DFT results

[DFT (r2SCAN)] hexagonal Ru3Ta [P6_3/mmc]: energy of formation = -0.19 eV per atom
[hybrid DFT (HSE06)] tetragonal ZnVHf2 [P4/mmm] (remark: doubtful: it includes the strain energy of another functional's geometry): energy of formation = 0.00 eV per atom